crystal, space group, functional, minimum palladium–sulfur bond distance d_min [Å], minimum chromium–sulfur bond distance d_min [Å]
PdCr2S4, Fd-3m, r²SCAN, 2.35, 2.39